Computed values

## RuOF on Ru(0001) with 7.9 preadsorbed O atoms per nm², surface cell area 1.02 nm²
rev-vdW-DF2 results
shortest bond from adsorbate Ru to surface Ru: 2.38 Å
shortest bond from adsorbate O to surface Ru: 1.97 Å
Ru-F bond length within the adsorbate: 1.85 Å
Ru-O bond length within the adsorbate: 1.80 Å